r2SCAN+rVV10 gives monolayer-H-terminated 4H-SiC(000-1), one H per surface C atom, after adsorbing 6.1 HF per nm² (0.98 nm² supercell) (remark: a rebuilt layer, which a real surface needn't reach; on the hexagonally stacked one of this polytype's two terraces) a number of broken back bonds in the cell of 6.

r2SCAN+rVV10 predicts that hydroxylated α-Al2O3(1-102), with 4.1 terminal OH and 4.1 bridging OH per nm², after adsorbing 1.6 HCl per nm² (1.22 nm² cell) (remark: the starting surface has a lower form) has a number of broken back bonds in the cell of 0.

r2SCAN+rVV10 gives Cl-covered GaAs(110) at a coverage of 3.0 Cl atoms/nm², starting from the clean surface (1.35 nm² supercell) (remark: a rebuilt layer, which a real surface needn't reach) a number of broken back bonds in the cell of 4.

r2SCAN+rVV10 gives Co(0001) slab, initially bare, with Cl surface coverage of 9.5 atoms per square nanometre (0.63 nm² supercell) a number of broken back bonds in the cell of 0.